Computed values

## LZC (Li₂ZrCl₆) (R3̄, no. 148)
optB88-vdW results
remark: doubtful
electron effective mass: 3.27 mₑ

## Ba₂AlIn₃Se₄Te₄ (Pm, no. 6)
r²SCAN+D3(BJ)-ATM results
electron effective mass: 0.40 mₑ

## InAlBSb₃ (Pmn2₁, no. 31)
TASK results
electron effective mass: 0.07 mₑ

## Na2RuZnC6N6 (Fm-3m)
PBEsol results
electron effective mass: 0.76 mₑ

## LiTiPdIn (F-43m)
AM05 results
electron effective mass: 1.73 mₑ

## sodium tetrathiotantalate (Na₃TaS₄) (I4̄2m, no. 121)
r2SCAN results
electron effective mass: 1.13 mₑ

## Sr₂MnPbTe₄ (P2/m, no. 10)
optPBE-vdW results
remark: doubtful
electron effective mass: 0.83 mₑ

## KMgN3O6 (R3)
PBEsol results
electron effective mass: 3.55 mₑ

## LiBaOH (P4/nmm)
r2SCAN results
electron effective mass: 0.49 mₑ

## NaRhTe₂ (R3̄m, no. 166)
LDA results
remark: doubtful: the gap is so narrow that the bands may be inverted
electron effective mass: 0.37 mₑ

## Pb₂CdSSe₂ (Imm2, no. 44)
HSE06 results
remark: doubtful
electron effective mass: 0.18 mₑ

## Cd₅HgTe₆ (P31m, no. 157)
r2SCAN results
electron effective mass: 0.08 mₑ

## SnZr₂Se₃S₃ (P1, no. 1)
TASK results
electron effective mass: 0.48 mₑ

## BaSrC₄ (P1̄, no. 2)
PBEsol results
electron effective mass: 0.54 mₑ

## RbCsHgTe (F4̄3m, no. 216)
rMS-RPBEl results
electron effective mass: 0.43 mₑ

## ZrTiPt₂Si₂ (P4̄m2, no. 115)
LAK results
electron effective mass: 0.57 mₑ